LAK predicts that LuMgNO in P4/mmm has a cell volume per atom of 12 Å3/atom.

r2SCAN+D3(BJ) gives Ir2CuGa in Fm-3m a cell volume per atom of 13 Å3/atom.